CeCmO₄ in #129
functional: HSE06
theoretical band-gap energy: 0.0 eV